MgPdPt3In3 (R-3m) was studied in DFT (PBEsol), where its density equals 13.02 g/cm³ and its states at Fermi level equals 0.36 per eV per atom.

LiCuAl2Si (R3m) (no spin) was studied in r2SCAN meta-GGA, where its density equals 2.65 g/cm³, its cohesive energy equals 3.27 eV/atom and its states at Fermi level equals 0.28 per eV per atom.

Within rev-vdW-DF2, (NF3)(CF4) (R3m) is found to have a density of 1.87 g/cm³ and an energy above competing phases of 7 meV/atom.

GeWO4 (C2/m) was studied in r²SCAN+U, where its density equals 8.59 g/cm³.

TbHgPb (P-62m) was studied in r2SCAN meta-GGA, where its density equals 11.71 g/cm³ and its states at Fermi level equals 0.58 per eV per atom.

Within r²SCAN+rVV10, RbCl3 (Pa-3) is found to have a density of 2.55 g/cm³, an energy above competing phases of 24 meV/atom and a cohesive energy of 2.47 eV/atom.

Within r2SCAN meta-GGA, Zn8I2O15 (P-31m) is found to have a density of 6.35 g/cm³ and a cohesive energy of 3.32 eV/atom.

Au4Hg2Tl (R-3m) was studied in r2SCAN meta-GGA, where its density equals 14.81 g/cm³, its energy above competing phases equals 38 meV/atom, its cohesive energy equals 2.38 eV/atom and its states at Fermi level equals 0.35 per eV per atom.

Within DFT (PBE), ScMgIn4 (P4/mmm) is found to have a density of 6.26 g/cm³, an energy above competing phases of 12 meV/atom, a cohesive energy of 2.70 eV/atom and a states at Fermi level of 0.47 per eV per atom.

Within r2SCAN meta-GGA, SrSiTeO6 (P312) is found to have a density of 4.88 g/cm³, an energy above competing phases of 9 meV/atom and a cohesive energy of 5.17 eV/atom.

LiB3 (P4/mbm) was studied in r2SCAN meta-GGA, where its density equals 1.78 g/cm³, its energy above competing phases equals -80 meV/atom and its cohesive energy equals 5.31 eV/atom.

Cs2YF5 (P4/mmm) was studied in r2SCAN meta-GGA, where its density equals 3.70 g/cm³, its energy above competing phases equals 58 meV/atom and its cohesive energy equals 4.91 eV/atom.